## zinc-blende GaAs (space group F-43m), Sn on Ga's site next to a vacancy of As, net spin 1 μB at charge +1 and 0 μB at charge 0, in a metastable form at charge +1
HSE06 results
remark: one charge is never the lowest (negative U); from an extrapolated curve; such barriers missed their lab check, and real ones can be far lower
classical hole-capture energy barrier from the crossing of the configuration-coordinate curves, initial charge 0: 0.00 eV

## the reaction SiH3N(CH3)2* → N(CH3)2* + SiH3* on Co/Si-terminated CoSi(100) precovered with 3.2 Me-amd per nm², 1.56 nm² cell, Me-amd: N,N'-dimethylacetamidinate
harmonic transition-state theory on r2SCAN+rVV10//rev-vdW-DF2 results
remark: the same calculation in rev-vdW-DF2 missed its lab check on clean surfaces' barriers; it may split as it lands; the layer has a lower arrangement that the search missed; the energy of spin polarization is rev-vdW-DF2's; only an estimate, as no saddle converged; the slab's lower magnetic state isn't used; may be too fast, as any rise to the separated fragments isn't counted
base-10 logarithm of the forward reaction rate constant in s⁻¹ at 200 °C: -7.4
base-10 logarithm of the forward reaction rate constant in s⁻¹ at 300 °C: -3.7
base-10 logarithm of the forward reaction rate constant in s⁻¹ at 400 °C: -1.1